Crystal & Space group & Case & Method & Remark & Result & experimental value \\
\hline
Ba2ZrGeO6 & Fm-3m & - & HSE & - & net magnetization 0.00 μ_B/atom & - \\
cerium magnesium fluoride CeMgF6 & Fm-3m & - & DD-RSH-CAM with spin-orbit coupling & - & calculated bandgap energy 11.63 eV & - \\
lead europium iodide PbEu2I6 & R-3m & - & r²SCAN+rVV10 & the magnetic order is undecided & net magnetization 1.56 μ_B/atom & - \\
thallium chromium sulfide TlCrS2 & R-3m & - & r²SCANh & - & largest local moment 2.88 μ_B; net magnetization 0.42 T; energetic preference for ferromagnetism over the lowest-lying alternative ordering 1 meV per magnetic atom & TlCrS2 (phase not stated): saturation moment per atom 0.497 μB (powder, 3 K) \\
calcium protactinium silicide Ca2PaSi6 & P-3m1 & - & GGA-PBEsol & - & net magnetization 0.00 μ_B/atom & - \\
Fe3F8·2H2O & C2/m & - & r²SCAN+U & - & E_f -2.08 eV/atom & - \\
lithium chromium molybdenum oxide Li3Cr2MoO6 & C2/m & - & r²SCAN+rVV10 & - & volume 8.9 Å³ per atom & - \\
URh2B4 & Immm & no spin & r²SCAN & - & volume 10.7 Å³ per atom & - \\
lithium thulium telluride LiTmTe2 & I-42d & - & r²SCAN+rVV10 & - & E_f -1.25 eV/atom & - \\
Ca2Ga3Al & P3m1 & - & r²SCAN & - & K0 55 GPa & - \\
thallium scandium fluoride Tl3ScF6 & Fm-3m & - & HSE & - & calculated bandgap energy 4.00 eV & - \\
Mn(NH3)Se & P21/m & - & r²SCAN+rVV10 & - & crystal density 2.84 g/cm^3; signed distance to the hull of all other phases (positive above) -11 meV per atom; atomization energy per atom 3.56 eV/atom & - \\